Computed values

Q: What does DFT-r2SCAN give for Ge4 Ni1 Pt3 Y2 in #115?
A: The K<sub>0</sub> is 140 GPa.

Q: What does DFT-r2SCAN give for Zr3CoAl3Sn2 in P-62m?
A: The K<sub>0</sub> is 111 GPa.

Task: estimate the DFT-r2SCAN result for Mo5 Nb6 Ru1 in #71.
Answer: K<sub>0</sub> 229 GPa

Task: estimate the DFT-r2SCAN result for Ga1 Hf1 Ni1 Ru1 in #216.
Answer: K<sub>0</sub> 189 GPa

Q: What does DFT-r2SCAN give for Ti4InGeC2 in P-6m2?
A: The K<sub>0</sub> is 150 GPa.

Q: What does DFT-r2SCAN give for Al2 Pd4 Sr3 in #12?
A: The K<sub>0</sub> is 60 GPa.

Q: What does DFT-r2SCAN give for Al2 Co1 Fe4 in #166?
A: The K<sub>0</sub> is 156 GPa.

Q: What does r2SCAN+rVV10 give for La2 Ni2 Te1 in #187?
A: The K<sub>0</sub> is 74 GPa.

Task: estimate the r2SCAN+rVV10 result for cadmium phosphinate in #15.
Answer: K<sub>0</sub> 25 GPa

Q: What does DFT-r2SCAN give for Ga4 La1 Na1 S8 in #70?
A: The K<sub>0</sub> is 40 GPa.

Task: estimate the DFT-r2SCAN result for Cu1 S7 Si1 Tb3 in #173.
Answer: K<sub>0</sub> 76 GPa

Q: What does DFT-r2SCAN give for Au11 La1 Pd1 in #12?
A: The K<sub>0</sub> is 130 GPa.

Task: estimate the r2SCAN+rVV10 result for Ag1 In5 Te8 in #5.
Answer: K<sub>0</sub> 29 GPa

Task: estimate the r2SCAN+rVV10 result for C<sub>11</sub>H<sub>8</sub>O<sub>4</sub> in #2.
Answer: K<sub>0</sub> 13 GPa

Task: estimate the DFT-r2SCAN result for In8 La2 Mn1 in #123.
Answer: K<sub>0</sub> 54 GPa

Q: What does r2SCAN+U give for manganese(II) orthophosphate in #14?
A: The K<sub>0</sub> is 90 GPa.

Task: estimate the DFT-r2SCAN result for Al10 Ca1 Cr2 in #129.
Answer: K<sub>0</sub> 84 GPa

Task: estimate the r2SCAN+rVV10 result for P1 Sb2 Y3 in #164.
Answer: K<sub>0</sub> 73 GPa

Q: What does DFT-r2SCAN give for Ga3 Ru2 Sr1 in #63?
A: The K<sub>0</sub> is 102 GPa.

Q: What does DFT-r2SCAN give for Ge2 Pt1 Y1 in #63?
A: The K<sub>0</sub> is 114 GPa.

Task: estimate the DFT-r2SCAN result for Ge2 N1 Sc2 Ti2 in #139.
Answer: K<sub>0</sub> 124 GPa

Task: estimate the DFT-r2SCAN result for C2 Hf8 O1 in #12.
Answer: K<sub>0</sub> 154 GPa

Task: estimate the DFT-r2SCAN result for Co5Si in Cmmm.
Answer: K<sub>0</sub> 210 GPa

Q: What does r2SCAN+rVV10 give for CaLaNiSi in R3m?
A: The K<sub>0</sub> is 34 GPa.